First-principles data

Formula, Symmetry, Theory, net spin moment [μB per atom]
hexagonal CeCoNiAl, No. 186, r2SCAN, 0.00
hexagonal ScRh₂Al, No. 194, r2SCAN, 0.00
cubic Li₂WO₄, No. 227, r2SCAN, 0.00
RbInO2, I-42d, r2SCAN, 0.00
orthorhombic Na₃TiCl₆, No. 51, r2SCAN, 0.10
orthorhombic CdZnNCl, No. 25, r2SCAN, 0.00
cubic CdZrF₆, No. 225, r2SCAN, 0.00
Mg2SnF6, C2, HSE06, 0.00
rhombohedral Mg₂Mn₂AsBr₅, No. 166, r2SCAN+U+rVV10, 0.00
trigonal CeSnCl₆, No. 163, r2SCAN+rVV10, 0.00
orthorhombic Cs₅GdS₄, No. 59, PBE, 0.70
rhombohedral Ni₃MnFe₂O₈, No. 166, r2SCAN+U, 0.07